Crystal	Symmetry	System	Theory	Remark	Result
Ti2WZn	Fm-3m	-	rev-vdW-DF2	-	density of states within about 0.2 eV of the Fermi energy 0.982 states/eV per atom; average band velocity magnitude at E_F 3.006 10⁵ m/s
ZnV2N	#166	cell parameters taken from Ti2ZnN	HSE12s	-	calculated VBM–CBM gap 0.0 eV
delta-Al3Pd2	-	(11-20) plane strained biaxially by +2%, remaining dimensions unchanged	DFT (PBEsol)	-	density of states within about 0.2 eV of the Fermi energy 0.241 states/eV per atom; E_strained − E_unstrained 12.22 meV per atom; average of the two in-plane principal stresses (tension taken as positive) 5.960 GPa
HgGa2S2Se2	C2	+4.5% shear strain between [100] and [010]	DFT (PBEsol)	-	lowest Γ-point phonon frequency excluding acoustic modes (imaginary reported as negative) 48.84 cm⁻¹
BaGa2B2O7	R32	on the lattice of SrGa2B2O7	HSE06 hybrid DFT	-	average nearest-neighbor distance ⟨d_NN⟩ 1.552 Å; avg. NN distance at the Ba site (6 neighbors) 2.603 Å
SrSi2	#164	-	r2SCAN meta-GGA	-	intrinsic resistivity at 300 K 25 micro-ohm cm
ordered Zn0.5Cd0.5PbP1.5As0.5	#1	-	r2SCAN meta-GGA	-	density of states within about 0.2 eV of the Fermi energy 0.018 states/eV per atom
CaB2O4	#66	-	DFT (PBEsol)	-	static relative permittivity 8
NbLi3S4	#215	-	DD-r2SCANH	-	calculated minimum vertical band gap 5.617 eV
Hf2N2O	#139	-	r2SCAN meta-GGA	-	lowest Γ-point phonon frequency excluding acoustic modes (imaginary reported as negative) 169.9 cm⁻¹; average high-frequency dielectric constant 4.940; lattice contribution to the thermal conductivity normal to the c axis at 300 K 31.41 W m⁻¹ K⁻¹; mean long-wavelength refractive index 2.223
AlWO4	#65	under uniaxial strain of -4.5% in the [001] direction	vdW-DF2	-	lowest Γ-point phonon frequency excluding acoustic modes (imaginary reported as negative) 147.9 cm⁻¹
Cu2InGaS4	I-4	-	r2SCAN meta-GGA	-	volume 20 Å³/atom
Zn2HgSe2Te	Cm	-	DFT (PBEsol)	doubtful: it relaxed to a cell whose proportions differ from the given one's by over 8%	elastic stiffness constant C44 17.26 GPa; ν_H 0.337; longitudinal acoustic velocity (polycrystalline average) 3.468 km s⁻¹; transverse elastic wave velocity in the polycrystal 1.721 km s⁻¹; Debye temperature Θ_D from the average sound velocity 193.7 K
Mo3NbHf2	#166	-	DFT (PBEsol)	-	formation enthalpy -0.1 eV atom⁻¹
VHf3C4	#221	-	r2SCAN meta-GGA	-	density of states within about 0.2 eV of the Fermi energy 0.304 states/eV per atom
Ag3Al3Ti2	#6	-	DFT (PBEsol)	doubtful: the cells may differ in a second way, such as a distortion that only some of them made, so their differences needn't come from the stated change	volume 16 Å³/atom
Zn3Ag2Sc3	#189	-	PET-OMAD-S (machine-learned potential)	without LO-TO splitting	highest phonon wavenumber at q = 0 (without LO–TO splitting) 237 cm⁻¹
Rh4As4SO3	#8	-	r2SCAN meta-GGA	-	lowest Γ-point phonon frequency excluding acoustic modes (imaginary reported as negative) 124.5 cm⁻¹
CsK2I2Br	#71	-	PBEsol+D3(BJ)	-	m_h* (harmonic average over directions) 1.202 m_e
NbK3O4	#44	-	SCAN+rVV10	-	volume 21 Å³/atom
ordered In0.25Ga0.75Te0.5Se0.5	#160	+0.5% biaxial strain parallel to (0001)	r2SCAN+D3(BJ)	-	volume 29 Å³/atom
delta-SnAu	#194	under uniaxial strain of -0.5% in the [11-20] direction	PET-OMat-S (machine-learned potential)	-	E_strained − E_unstrained 0.079 meV per atom; uniaxial stress (+ tensile, − compressive) -0.221 GPa
HgZn2Te3	#24	-	HISS	-	volume 27 Å³/atom
PdCoNbSi2	#119	-	r2SCAN meta-GGA	-	density of states within about 0.2 eV of the Fermi energy 0.445 states/eV per atom; spin polarization P close to the Fermi level -11.12 %; maximum local spin moment 1.023 Bohr magnetons
ordered YScSe1.5S0.5	#6	-3% biaxial strain parallel to (001)	DFT-LDA	-	volume 20 Å³/atom
ordered K0.5Na0.5SnCl3	#146	-	PET-MAD-S 1.6 (machine-learned potential)	-	bulk modulus B 8 GPa
ordered KAl0.5In0.5O2	#10	-	vdW-DF-cx	-	volume 13 Å³/atom
Al4Au5PtCa2	#65	-	HSE06 hybrid DFT	-	calculated VBM–CBM gap 0.0 eV
InAu2ZnAl	P3m1	-	SevenNet-0 (machine-learned potential)	-	lowest Γ-point phonon frequency excluding acoustic modes (imaginary reported as negative) 32.65 cm⁻¹
Hf2C	#162	cell parameters taken from Nb2C	r2SCAN+SOC	-	density of states within about 0.2 eV of the Fermi energy 0.795 states/eV per atom
K2HgSiSe4	I-42m	+2.4% uniaxial strain along [001]	M11	-	calculated VBM–CBM gap 6.8 eV
Cu2GeSTe2	#44	uniaxial strain ∥ [001]: +3%, transverse dimensions constant	HSE06 hybrid DFT	-	calculated VBM–CBM gap 0.0 eV